Computed values

| Crystal | Space group | Theory | Remark | ΔE$_f$ [eV per atom] | experiment |
|---|---|---|---|---|---|
| CrCu$_2$I$_6$ | No. 146 | SevenNet-l3i5 (machine-learned potential) | doubtful: it includes the strain energy of another functional's geometry | -0.35 | - |
| O$_3$Sr | No. 113 | MACE-MPA-0 (machine-learned potential) | - | -1.45 | - |
| CoLa$_6$Sn$_2$ | No. 189 | PET-OMat-S (machine-learned potential) | - | -0.45 | - |
| Ca$_2$Ni$_3$P$_4$Pt | No. 115 | PET-OMat-S (machine-learned potential) | - | -0.82 | - |
| CuFePt$_6$ | No. 139 | r2SCAN | doubtful: it includes the strain energy of another functional's geometry | -0.20 | - |
| Cd$_2$GeP$_2$Sb$_2$Sn | No. 5 | vdW-DF-C09 | - | 0.06 | - |
| digallium tritelluride | No. 109 | SevenNet-l3i5 (machine-learned potential) | - | -0.31 | Ga2Te3 (F-43m): formation enthalpy = -193 kJ/mol (298 K, calorimetry) |
| AgPdSn | No. 129 | PBEsol | - | -0.26 | - |
| HgInPSe | R3m | r2SCAN | - | -0.32 | - |
| Cr3Mn4 | I4/mmm | PBEsol | - | 0.04 | - |
| Sr5Cu | P4/mmm | LDA | - | 0.04 | - |
| Mn4Fe3Ni | Fmmm | r2SCAN | doubtful: it includes the strain energy of another functional's geometry | 0.22 | - |